Calculated properties

Compound & Symmetry & Case & Method & Result \\
\hline
tetragonal PtSe & P42/m & neutral Se antisite on the Pt site (Se(Pt)) (site 1 of 3), cell size N_atoms = 32 & r2SCAN meta-GGA & mean outward relaxation of the nearest neighbours around the defect 0.141 angstrom; maximum atomic displacement in the host lattice 0.143 angstrom \\
rhombohedral VTi2WC4 & R3m & - & HSE06 hybrid DFT & computed band gap Eg 0.00 eV \\